amorphous In-Ga-Zn-O (In:Ga:Zn = 1:2:1), Ga atom (bonded to 4 O; 2.54 Å from the defect) at interstitial H (charge +1; as a hydroxyl; nearest metals In at 2.5 Å, Ga at 2.5 Å, In at 2.6 Å, Ga at 3.0 Å and Ga at 3.0 Å)
functional: LAK on r2SCAN geometries
remark: such values missed their lab check; a learned potential made the glass; includes a lasting rearrangement of the glass
C_Q(⁷¹Ga): -20.2 MHz

gaseous SiH2(NiPr2), name: (diisopropylamido)dihydridosilicon
functional: binary-encounter-Bethe (BEB) theory on Hartree-Fock orbitals with an ωB97M-V threshold
remark: not checked against measurements
electron-impact TICS at 50 eV: 20.6 Å²
electron-impact TICS at 70 eV: 21.7 Å²
electron-impact TICS at 100 eV: 21.1 Å²
electron-impact TICS at 200 eV: 16.6 Å²
electron-impact TICS at 500 eV: 9.62 Å²
electron-impact TICS at 1000 eV: 5.80 Å²

Zn/W co-substituted Pca2₁ ZrO2 (Zn on 3.12% of cation sites, W on 3.12% of cation sites), stress-free, one Zr30ZnWO64 SQS, monodomain, 1 = long axis, 3 = polarization direction with fluorite as the nonpolar reference
functional: HSE
remark: not checked against measurements
d33: -2.0 pm/V
d31: -9.1 pm/V
d32: -2.6 pm/V
d15: -6.1 pm/V
d24: 6.8 pm/V
effective piezoelectric coefficient d33,f of a clamped film along c: -4.61 pm/V

4H-SiC (P63mc), Ir on C's site, 4H polytype, quasi-cubic (k) C site, charge +1, no free-carrier scattering, 1e20 defects/cm³, averaged over directions
functional: HSE06 (partly with r2SCAN force constants) + T-matrix and Boltzmann transport
remark: the same calculation in r2SCAN missed its lab check on dopants that give free carriers; from a small supercell, whose images affect the defect strongly
lattice thermal conductivity κL at room temperature in the mass-only approximation for defect scattering: 136 W m-1 K-1

a shorted capacitor of polar (Pca21) HfO2 (001) between Pt(111) electrodes, 8 cation planes thick, fcc Pt strained to fit the film, abrupt single-domain model, polarization counted from cubic fluorite
functional: r2SCAN+rVV10
remark: the same calculation in HSE06 missed its lab check; the electrode is strained by up to 6.2%; an electrode reconstructed
electron injection barrier at the electrode from which the polarization points away: 3.10 eV
EC − EF at the interface that the polarisation points towards: 3.34 eV
depth of the valence-band maximum below the electrode Fermi level (P away from the interface): 1.89 eV
hole Schottky barrier height with polarization pointing toward the interface: 1.64 eV

HF2⁻-induced Ga–O cleavage of the anionic gallium silicate cluster model [Ga(OH)3-OSi(OH)3]⁻ in water, 3 added explicit waters, c(etchant) = 1 mol/L, via initial addition of the new group to the metal
functional: LC-ωPBE-D3(BJ)/SMD//B3LYP-D4
remark: this method missed its lab check; the change with temperature is unreliable; continuum solvation is poor at so high a charge; the metal has fewer neighbors than in many solids, so may react far more easily than its film; the metal may hold too few waters; ωB97M-V's barriers on metals are below measured ones; forms with a further bridge, which can be much lower, were left out
log10 of the reaction rate per bond in 1/s from the Eyring equation at 80 °C with 1 M etchant: 4.6

bare TiN(100) substrate compared with an amorphous Si3N4 substrate exposing 4.3 NH2 and 4.3 NH sites per nm², initial uptake of tricarbonyl(2,3-dimethylbutadiene)ruthenium after the inhibitor ethanol (100 Pa; a layer with a one-molecule gap in each cell wherever it stays), at 10 Pa precursor
functional: transition-state theory on rev-vdW-DF2//r2SCAN+rVV10 (no better than guessing on published processes)
remark: this method missed its lab check on sticking probabilities; first steps on ideal surfaces, not a film's selectivity; one patch of a glass that a learned potential made; the slab has a lower form; this approach missed its lab check on selectivity; uptake on Si3N4 is rough; uptake on TiN(100) may be too low
log₁₀ of the uptake selectivity ratio, TiN(100) over Si3N4, at 150 °C: -9.2

reaction of the F⁻ anion with GeF3–SiH3 (model compound for SiGe) that cleaves the Ge–Si linkage in water, explicit solvation by 3 further H2O, 1 mol dm⁻³ etchant, associative mechanism as an alternative to the lowest route found
functional: ωB97M-V/SMD//B3LYP-D4
remark: this method missed its lab check; rough, as a constrained structure stands in for a saddle; ωB97M-V's barriers for Ge and SiGe are far above those from measured etch rates
overall free-energy barrier ΔG‡ (25 °C, largest climb from the reactants or any earlier minimum): 165.1 kJ/mol

aqueous-phase [In(C6H5N3)(H2O)5]3+, octahedral, singlet, ligand bound by 1 ring N, protonated at ring N; ligand, in any protonation state: benzotriazole
functional: ωB97M-V/SMD//B3LYP-D4 with no outer waters
HOMO energy: -9.532 eV
LUMO level (possibly a diffuse orbital): -0.109 eV
ΔE_solv (continuum model): -1753.6 kJ/mol
magnitude of the dipole moment with the center of mass as origin: 16.51 D

Si(110), with one H on each top Si atom, etch step (*Si)(*SiH)2SiH + Cl2(g) → (*Si)(*SiH)2SiCl + HCl(g) (Cl2 replacing H), 1.25 nm² cell
functional: r2SCAN+rVV10
post-reaction outward dipole of the simulation cell minus that of the pre-reaction surface (any gas-phase product excluded): -0.11 e Å

Cu (Fm-3m, no. 225), substitutional-interstitial Ag-O pair (Ag on the Cu site), cell with 108 lattice sites, defect–defect distance 2.26 Å, 4 bridging host atoms, O 5-fold coordinated to Cu
functional: PBEsol on rescaled r2SCAN geometries
remark: not checked against measurements
binding energy of the complex (positive if association is favoured): -0.272 eV

reaction Ru(chd)* → Ru* + chd* on Al-terminated RuAl(100) precovered with 9.3 Al per nm², 1.07 nm² cell, chd: 1,3-cyclohexadiene
functional: optB88-vdW//rev-vdW-DF2
remark: the same calculation in rev-vdW-DF2 missed its lab check on clean surfaces' barriers; only an estimate, as no saddle converged; the clean surface's value is doubtful
ETS(covered) − ETS(clean), both relative to the gas phase: -1.06 eV

Ru2Al3 (I4/mmm, no. 139), F bound to the Al vacancy, most stable of the nonequivalent Al vacancy sites
functional: PBEsol on rescaled r2SCAN geometries
remark: not checked against measurements
log10 of the vacancy concentration per host atom required to trap 50% of the F at 100 °C: -24.1
log10 of the vacancy concentration per host atom required to trap 50% of the F at 400 °C: -13.6
log10 of the vacancy concentration per host atom required to trap 50% of the F at 800 °C: -8.7

polar orthorhombic (Pca21) HfO2 with Si on 3.12% of the cation sites, stress-free, one quasi-random Hf31SiO64 cell, uniform polarization reversal with oxygen crossing the cation planes, through Pbcm
functional: GGA-PBEsol
remark: the same calculation in r2SCAN+rVV10 missed its lab check; real films switch at far lower fields
Ec,int from the path's maximum slope, forward direction: 19.8 MV/cm
intrinsic coercive field from the maximum slope of the switching path, backward: 20.0 MV/cm

low-density a-InGaZnO4 (ρ = 4.75 g/cm³), O atom (neighbours Zn at 1.92 Å (which has 4 O), In at 2.09 Å (4 O), In at 2.45 Å (6 O), In at 2.48 Å (5 O); 2.73 Å from the defect) at an O vacancy (charge +2; the missing O was bonded to 2 In and 1 Zn; nearest metals In at 2.2 Å, Zn at 2.3 Å, In at 2.4 Å, Ga at 3.2 Å and In at 3.5 Å), broadening of 1 eV, energy axis shifted so the ZnO peak matches experiment
functional: r2SCAN with a full core hole
remark: such values missed their lab check; a learned potential made the glass; includes a lasting rearrangement of the glass
O K-edge NEXAFS peak position (5th of 5): 542.6 eV

one Ag atom on a freestanding ML h-BN membrane with a tetra-vacancy (N site and its three nearest-neighbour sites empty), at its final position after adsorption
functional: r2SCAN+rVV10
net atomic charge of Ag from Bader analysis: 0.94 e
local magnetic moment on the Ag atom from Hirshfeld partitioning: 0.00 μB
M_tot: 1 μB
shortest Ag–N distance d_min: 1.97 angstrom
shortest Ag–B distance d_min: 2.47 angstrom

Ga dangling bond (backed by three N) with Si in place of the Ga near the interface of Al2SiO5 on GaN(0001), 0.8 Å from the Al2SiO5/Ga-face GaN(0001) interface (interface 1), on the GaN side
functional: TASK
remark: one site in one model; the same calculation in HSE06 missed its lab check
defect transition level (+2/+1) above EV of GaN: 1.49 eV
defect transition level (+1/0) above EV of GaN: 2.47 eV

Ce-doped Pbcn Hf0.5Zr0.5O2 (6.25 cat.% Ce), epitaxially strained to the (111) plane of the polar phase at +3% biaxial strain, in its own lowest-energy orientation, single Hf15Zr15Ce2O64 SQS
functional: HSE06 on r2SCAN+rVV10 geometries
remark: not checked against measurements
calculated bandgap (counting any defect levels): 4.07 eV

S-doped Mo(100) (one substitutional dopant, site 1.4 Å below the surface), S does not stay on-site when relaxed
functional: rev-vdW-DF2
remark: this method missed its lab check on pure metals; metastable, as a structure with a displaced host atom lies over 1 eV lower
energy to replace one molybdenum atom with sulfur, using gaseous H2S minus H2 as the source and solid molybdenum as the sink: 0.47 eV
segregation energy E_seg with respect to the same type of site at a depth of 4.6 Å (negative if this site is favoured): -1.00 eV

bare NiAl (110) substrate, C atom (bonded to 3 H and C) of intact adsorbed HNEtMe, surface coverage 1.08 nm⁻²
functional: PBEsol ΔSCF on r2SCAN+rVV10 geometries
remark: its lab check passed, but had no case like this; the hole is probably overscreened in this small cell; a charge-transfer final state, so the main line may lie higher
EB(C 1s) (EF = 0, calibrated to one experimental line): 285.96 eV

gas-phase dissociative ionization e⁻ + TeMe(CF3) → TeMe + CF3⁺ + 2 e⁻
functional: r2SCAN-D4//ωB97X-D3(BJ)
remark: not checked against measurements
0 K thermochemical limit for the reaction: 11.21 eV

bare, unpassivated NiSi(010) (space group No. 62, Pnma setting, b shortest), Cl atom (bonded to Si of the surface; one of 2 alike) of reacted Si2Cl6 (split into Cl4Si2 (on Ni and Si) and 2 × Cl (on Si)), surface coverage 0.89 nm⁻²
functional: PBEsol ΔSCF on r2SCAN+rVV10 geometries
remark: not checked against measurements; the thin slab distorts; the surface is metastable, as it has a lower form; other products may be lower
Cl 2p3/2 binding energy shift relative to Cl bonded to Si in gas-phase Si2Cl6 (work function of the adsorbate-free surface added): -3.05 eV

an extra Ga atom in hydrogenated amorphous silicon carbonitride (SiCN:H) with 21% H, charge +3, Fermi level at mid-gap, mean over cells' lowest sites
functional: PBEsol on r2SCAN geometries
remark: not checked against measurements; the glass is a bond-switching model; the guest binds to a flaw of the glass in some cells; the glass settled further in some cells
formation energy with μ_Ga = E(bulk Ga): 2.52 eV
solution energy relative to an isolated Ga atom: -0.54 eV

gaseous Fe(CO)2(NO), name: dicarbonyl(nitrosyl)iron
functional: ωB97M-V//ωB97X-D3(BJ)
remark: spin-contaminated; a ground state's spin is unsure
ΔE for anion relaxation from the neutral equilibrium structure: -0.34 eV

H-covered Si0.5Ge0.5(100) surface (2×1, 1 H on each dimer atom), etch step (*Ge)2SiH2 → the surface without it + SiH2(g) (SiH2 leaving; once the site has reacted with 1 H2), at the silicon atom that originally has 1.49 and 1.49 Å Si-H bonds and 2.38 and 2.38 Å Si-Ge bonds, losing the 2.38 Å bond, 1.22 nm² per cell
functional: r2SCAN+rVV10
remark: its k-points omit Γ, so the gap may be too wide; one random arrangement of the alloy
calculated HOMO–LUMO gap of the thin slab before the step, including surface states: 1.73 eV
calculated HOMO–LUMO gap of the thin slab after the step (including surface states, any gaseous product removed): 0.72 eV

near-interface regular In–O bond, a-Al2O3 on a-InGaZnO4, 2.0 Å into the amorphous InGaZnO4 from interface 1, total charge 0, reaction: In-O + H2O → In-OH + H-O
functional: r2SCAN + harmonic transition-state theory
remark: one path at one site in one model; the bonds that change differ from those named; only H's modes are counted, with one too many at the saddle; no tunnelling; not checked against measurements
forward H/D kinetic isotope effect at 125 °C: 0.9
forward H/D kinetic isotope effect at 400 °C: 0.9
H/D KIE for the reverse step at 125 °C: 0.9
H/D KIE for the reverse step at 400 °C: 0.9

gaseous RuI2, name: ruthenium diiodide
functional: ωB97M-V//ωB97X-D3(BJ)
Ru 4d AO contribution to the ionized MO (vertical ionization): 100 %
r_rms of the orbital vacated on vertical ionisation: 1.0 angstrom

Si2ON2 (Cmc21), Sb on Si's site
functional: DD-RSH-CAM
remark: the host's gap may be too wide; this method missed its lab check
(−/3−) thermodynamic transition level above the valence band edge: 6.83 eV
(−/3−) thermodynamic transition level below the conduction band edge: 1.27 eV

gaseous GaH2(NHMe), name: dihydrido(methylamido)gallium
functional: ωB97M-V//ωB97X-D3(BJ)
remark: not checked against measurements; the ion is at best metastable
adiabatic electron affinity: -0.16 eV
negative-ion vertical detachment energy: 0.61 eV

SiClN(CH3)2(a) → N(CH3)2(a) + SiCl(a) at the Si-terminated NbSi2(10-12) surface
functional: harmonic transition-state theory on rev-vdW-DF2
remark: this method missed its lab check on barriers
log₁₀ of the forward rate constant kf (s⁻¹) at 200 °C: 9.3
log₁₀ of the forward rate constant kf (s⁻¹) at 300 °C: 10.0
log₁₀ of the forward rate constant kf (s⁻¹) at 400 °C: 10.5
log10(k_rev/s⁻¹) at 300 °C, per site at unit coverages: 6.8

regular C-C bond with added 2 F near the interface of SiO2 on the polar faces of 4H-SiC (model 4), interface 1 (SiO2 on the silicon face, (0001), of 4H-SiC), 1.1 Å into the 4H-SiC
functional: r²SCAN
remark: one site in one model; the passivant doesn't stay bonded at the defect; not checked against measurements
binding energy (positive if bound) relative to 2 separate atoms of interstitial F 7.2 Å into the 4H-SiC (Fermi level at the CBM of 4H-SiC): 5.10 eV

an isolated pair of neutral Ca and V atoms, lowest electronic state found, spin-unrestricted
functional: scalar-relativistic MP2
remark: less sure, as one determinant describes the pair poorly; unlike r2SCAN's
number of excess majority-spin electrons at a distance of 1.6 Å: 1